DFT results

[r²SCAN+rVV10+SOC] In3SbTe6 in P21/m, Pb substituting for Sb, 1 in 4 (remark: doubtful: it includes the strain energy of another functional's geometry): ΔE_sub = -0.51 eV
[PBEsol] Al2 Tm1 in Fd-3m, Y-on-Tm substitution (Y_Tm), 1 out of 8: ΔE_sub = -0.21 eV
[GAM] Nb1 O1 Zr3 in R-3m, F-on-O substitution (F_O), 1 out of 7 (remark: doubtful: it includes the strain energy of another functional's geometry): ΔE_sub = 1.71 eV
[r2SCAN] ordered In0.5Ga0.5S0.5Se0.5 in P2/m, Cd-on-In substitution (Cd_In), 1 out of 8 (remark: doubtful: it includes the strain energy of another functional's geometry): ΔE_sub = 1.42 eV
[r²SCAN+rVV10] Ge3 Ni4 Y2 Zn1 in C222, Al-on-Ni substitution (Al_Ni) (site 2 of 3), 1 out of 12 (remark: doubtful: it includes the strain energy of another functional's geometry): ΔE_sub = 0.04 eV
[MS-PBEl] PdTe2 in P-3m1, Al substituting for Pd, 1 in 9 (remark: doubtful: it includes the strain energy of another functional's geometry): ΔE_sub = 0.45 eV
[MACE-MPA-0 (machine-learned potential)] Sr2ZnIn2 in C2/m, Li substituting for Zn, 1 in 6: ΔE_sub = 0.18 eV
[r2SCAN] Pt9 Sb1 Sn2 in P4/mmm, Ir-on-Pt substitution (Ir_Pt) (site 2 of 4), 1 out of 18: ΔE_sub = 0.50 eV
[PET-OMat-S (machine-learned potential)] As1 S2 Sc3 in P-3m1, Si-on-As substitution (Si_As), 1 out of 4: ΔE_sub = 1.31 eV
[HSE06] In3S4 in P-1, Se substituting for S (5-fold site), 1 in 20: ΔE_sub = 0.04 eV
[LDA] CaIrO3 in P6322, Ga substituting for Ir, 1 in 6 (remark: doubtful: it includes the strain energy of another functional's geometry): ΔE_sub = -2.21 eV
[r2SCAN] Rh3 W1 in P6_3/mmc, Hf-on-W substitution (Hf_W), 1 out of 6 (remark: doubtful): ΔE_sub = -2.14 eV
[r²SCAN+rVV10] Ba1 Ga2 Ni1 in Cmcm, Fe-on-Ni substitution (Fe_Ni), 1 out of 8 (remark: doubtful: it includes the strain energy of another functional's geometry): ΔE_sub = 1.18 eV
[r²SCAN+SOC] ordered Ag3In0.5Al0.5 in R-3, Pb-on-In substitution (Pb_In), 1 out of 4 (remark: doubtful: it includes the strain energy of another functional's geometry): ΔE_sub = 0.63 eV
[r²SCAN+rVV10] Pd5 Sc1 Si1 in P4/mmm, Ni-on-Si substitution (Ni_Si), 1 out of 4: ΔE_sub = 3.64 eV
[r2SCAN] Al2 As3 B1 in I-4m2, Ga-on-B substitution (Ga_B), 1 out of 5: ΔE_sub = -2.13 eV